HfO2:K (6.25 cat%) in the monoclinic P21/c phase with compensating V_O on 4.69% of sites, stress-free, one quasi-random Hf30K2O61 cell by r²SCAN → mean static permittivity (at fixed strain) 17.2, lowest principal static permittivity (at fixed strain) 14.9, middle principal static permittivity (at fixed strain) 18.4, highest principal static permittivity (at fixed strain) 18.5
zircon-type hafnium(IV) silicate, La–F complex (LaHf–FO), charge -1, spin 1/2, about Cs symmetry, nucleus: O with 1 Si at 1.65 Å and 2 Hf at 2.08 to 2.27 Å, 1.65 Å from the atom with the most spin, mean of 2 alike by DD-PBE0 on HSE06 geometries (remark: this charge is never the stable one) → isotropic ¹⁷O hyperfine coupling a -57.7 MHz, axial ¹⁷O hyperfine coupling b (A∥ = a + 2b) -8.40 MHz, quadrupole coupling eQVzz/h of ¹⁷O 3.14 MHz, net spin on the atom (in its Voronoi cell) 0.060 electrons
Zn on Zr's site in amorphous Zr41Si11N48, mean over sites by r²SCAN (remark: a learned potential made the glass) → Bader charge of Zn 1.02 e, Bader volume of Zn 11.4 Å³, magnetic moment of Zn 0 μB, distance from Zn to its nearest atom 2.01 Å
surface reaction SiHCl3(ads) → SiHCl2(ads) + Cl(ads) on Ni/Si-terminated NiSi(111) initially covered with PF3 at 2.6 per nm², 1.16 nm² cell by harmonic transition-state theory on RPBE//rev-vdW-DF2 (remark: the layer rearranges into a higher form than its reference, and a lower one may exist; the saddle is mainly another motion than the bond's breaking) → log10 of the backward rate constant in s⁻¹ (300 °C, per site at unit coverages) -3.8, log10 of the reaction probability per collision from the gas (300 °C, if the layer doesn't block it) -18.6